Formula & Space group & System & Theory & Remark & ΔHf [eV atom⁻¹] \\
\hline
InGaCuO4 & R3m & - & DFT (PBEsol) & - & -1.4 \\
Al3In & No. 194 & - & PET-OMAD-S (machine-learned potential) & - & 0.1 \\
AuSbO2 & No. 166 & - & DFT (PBEsol) & - & -0.6 \\
TaSiC2 & P63mc & - & DFT (PBE) & - & 0.1 \\
InAlAsSb & Pmm2 & - & DFT (PBE) & - & -0.2 \\
cristobalite-type BAsO4 & I-4 & - & DFT (PBE) & - & -1.7 \\
AlGa3P3Sb & No. 25 & - & DFT-LDA & - & -0.3 \\
HfTiPb2O6 & No. 99 & - & vdW-DF-C09 & - & -2.7 \\
Ca3SSe2 & No. 187 & P-6m2 site ordering, fraction of unlike pairs = 25% & DFT (PBE) & - & -2.0 \\
CdPbTe2 & No. 140 & - & MACE-MPA-0 (machine-learned potential) & - & -0.3 \\
CoMnTi2 & No. 123 & - & SevenNet-l3i5 (machine-learned potential) & - & -0.5 \\
FeCuLi4O4 & No. 10 & - & DFT (PBE) & - & -1.4 \\
CuMgF4 & No. 65 & - & DFT (PBE) & - & -2.5 \\
ZnCd2MgO4 & No. 38 & - & PW91 & doubtful: it includes the strain energy of another functional's geometry & -1.5 \\
TaBaS3 & No. 194 & - & revPBE & - & -1.6 \\
InCo2Ba2 & No. 5 & - & DFT (PBE) & - & 0.2 \\